Simulation summary

With HSE06, we obtain for sodium lithium carbonate [P6<sub>3</sub>/mmc] (remark: doubtful: the cell and its end members may not have kept one structure) a Na<sub>2</sub>CO<sub>3</sub>–Li<sub>2</sub>CO<sub>3</sub> mixing energy (P63/mmc endmembers as reference) of 71.53 meV per atom.